Simulation summary

| Crystal | Symmetry | Case | Method | Remark | Result |
|---|---|---|---|---|---|
| perovskite SrTiO3 with 1 Sc for Ti and 1 interstitial H in 8 formula units | - | lowest arrangement found, stress-free, space group P1, pseudocubic axes a ≤ b ≤ c, single domain at 0 K and fixed strain | DFT (LDA) | the same calculation in r2SCAN+rVV10 missed its lab check; the cell is polar, so this may be a frozen ferroelectric's response; omits the quantum motion that keeps real SrTiO3 non-polar | relative permittivity εr in the b direction from the D–E chord between ±1 MV/cm 124; induced polarization along b at 1 MV/cm (stiffer sense) 9.96 μC/cm2; energy-storage density W at E = 1 MV/cm (E ∥ b, stiffer polarity) 3.97 J/cm³; induced polarization along b at 1 MV/cm for the field polarity with the larger response 11.84 μC/cm2; charged energy density for a b-axis field of 1 MV/cm with the dielectrically softer polarity 4.52 J/cm³ |
| La2O3 | P-3m1 | A-type structure, in shear on (11-20) along [0001], other stresses relaxed | DFT (r2SCAN) | the indices depend on the axes' setting, which may be turned 180° about c from the usual one | minimum acoustic wave modulus ρv_min² (28% shear strain) 1.3 GPa |
| CuAu-I ordered In0.5Ga0.5As | - | point defect V_{As}, In and Ga in alternate (001) planes (the real alloy is mostly random), charge +1, atom: As with 2 Ga at 2.41 to 2.50 Å and 2 In at 2.64 to 2.67 Å, 4.0 Å from the defect | PBEsol ΔSCF on r2SCAN geometries | such values missed their lab check; one k-point can split like atoms by about 0.3 eV | change in arsenic 3d binding energy from its perfect-crystal value 0.35 eV |
| HBr adsorbed on diamond(100)-(2×1), with one H on each dimer atom | - | coverage 0.99 per nm², intact | r2SCAN+rVV10 | not checked against measurements | Ead (negative values indicate attraction to the surface) -0.18 eV |
| amorphous InGaZnO4 | - | Zn atom (bonded to 4 O; 2.43 Å from the defect) at interstitial H (charge +1; as a hydroxyl; nearest metals Ga at 2.4 Å, Zn at 2.4 Å, Zn at 2.5 Å, Zn at 2.8 Å and Ga at 2.9 Å) | LAK on r2SCAN geometries | such values missed their lab check; a learned potential made the glass | ⁶⁷Zn NMR quadrupolar coupling parameter C_Q -22.7 MHz |
| bimolecular gas-phase O-transfer step from MoO2F2 + CO to MoOF2 + CO2 | - | - | PBE0-D3(BJ)//ωB97X-D3(BJ) | the same calculation in ωB97M-V missed its lab check on transition metals' reaction enthalpies | enthalpy of reaction at 298 K 42.2 kJ/mol |
| TiHCl⁻(g) → TiCl(g) + H⁻(g) | - | - | ωB97M-V//ωB97X-D3(BJ) | not checked against measurements; a ground state's spin is unsure | reaction energy for dissociation at 0 K 2.99 eV |
| H-doped ZnO (P63mc, 6.25% of O sites substituted, 2.6×10²¹ cm⁻³) | - | periodic array of neutral dopants, at the undoped r2SCAN lattice, site symmetry 3m, no spin-orbit coupling | TASK on r2SCAN geometries | the same calculation in HSE06 missed its lab check; another form is close in energy, and other methods may prefer it; the Fermi level is uncertain | EF − EV 3.437 eV; optical band gap widening 1.606 eV |
| the reaction COH* → OH* + C* on Al-terminated RuAl(100) | - | - | optB88-vdW//rev-vdW-DF2 | not checked against measurements | reaction energy with each species adsorbed separately -1.53 eV |
| aqueous-phase [Zn(CH2N5)(OH)(H2O)2] | - | distorted tetrahedral, singlet, ligand bound by 1 ring N; ligand, in any protonation state: 5-aminotetrazolate | ωB97M-V/SMD//B3LYP-D4 with no outer waters | - | Wiberg bond index between Zn and the ring N of the ligand 0.21; Wiberg bond index (WBI) between Zn and the hydroxo ligand 0.27; Wiberg bond index between zinc and the aqua ligand 0.11 |
| the gas-phase dissociative ionization e⁻ + InCl2(dmae) → InCl2⁺ + dmae + 2 e⁻ | - | dmae: 2-dimethylaminoethoxo | B2GP-PLYP-D3(BJ)//ωB97X-D3(BJ) | not checked against measurements | thermochemical reaction threshold ΔE(0 K) 12.31 eV |
| Σ9 (111)/(-1-15) asymmetric tilt CSL boundary about the [1-10] axis in fcc Cu | - | - | DFT (r2SCAN) | a lower structure may exist; may depend on the cell's size | radius of the largest interstitial hole, to the nearest nucleus 1.91 Å |
| reaction H2O2 + SiH2(SiH3)2 → H2O + SiH2(SiH3)(OSiH3) in aqueous solution | - | undissociated molecules at 1 mol/L in pure water, no explicit solvent | ωB97M-V/SMD//B3LYP-D4 | checked against only a few measurements | change in Gibbs energy on reaction at 25 °C -490.0 kJ/mol; ΔE_rxn (electronic) -505.6 kJ/mol |
| amorphous SiO2 film surface with an areal OH density of 4.1/nm² | - | chlorotrimethylsilane adsorbed, 1.45 nm² cell | transition-state theory on HSE06-D3(BJ)//r2SCAN+rVV10 | not checked against measurements; one patch of a glass that a learned potential made; the slab has a lower form | activation energy of non-dissociative desorption at 250 °C (Arrhenius) 0.87 eV; log10 of the first-order rate constant for molecular desorption in s⁻¹ at 150 °C 5.8; log10 of the first-order rate constant for molecular desorption in s⁻¹ at 250 °C 7.8; log10 of the first-order rate constant for molecular desorption in s⁻¹ at 350 °C 9.2; log10 of the first-order rate constant for molecular desorption in s⁻¹ at 450 °C 10.1 |
| NbSi2 | P6222 | N on Si's site | DFT (r2SCAN) | - | relaxation volume in a 243-site supercell -5.1 Å3; separation between the defect atom and its nearest Si neighbour 1.98 Å; off-centre displacement of the N defect atom from its site 0.63 Å; Q_Bader(N), defect atom -1.67 e |
| 2H-WSe2 | - | point defect V_{Se}, 2H polytype, at the measured lattice, charge 0 | DFT (r2SCAN) | the vacancy's electrons may be shared out unevenly | average partial charge from Bader analysis of 3 tungsten atoms 2.5 Å away from the defect center 0.92 e; average partial charge from Bader analysis of 6 selenium atoms 3.2 Å away from the defect center -0.56 e; Q_Se (Bader, single atom at r = 3.5 Å from the defect centre) -0.53 e; average partial charge from Bader analysis of 3 selenium atoms 3.7 Å away from the defect center -0.54 e; average partial charge from Bader analysis of 3 tungsten atoms 4.1 Å away from the defect center 1.08 e; average partial charge from Bader analysis of 6 selenium atoms 4.7 Å away from the defect center -0.52 e |